DFT results

Calculations on Fe5Si (No. 189) ((0001) plane strained biaxially by +1%, remaining dimensions unchanged) with OFR2 yield a net magnetic moment of 1.1 μB per atom.

Calculations on Al8C2S7O (No. 8) ((010) in-plane biaxial strain of -1.5%) with DD-RSH-CAM yield a calculated band gap of 3.6 eV.

Calculations on Cu6PtCo (No. 187) with EAM (force field) yield an elastic constant C44 of 42.38 GPa, a Poisson's ratio (Hill average) of 0.334, a longitudinal speed of sound in a polycrystal of 4.390 km/s, a transverse speed of sound in a polycrystal of 2.193 km/s and an elastic Debye temperature of 323.1 K.

With r2SCAN, we obtain for Nb2Hf2Ge3 (No. 12) a volume of 18 Å³ per atom.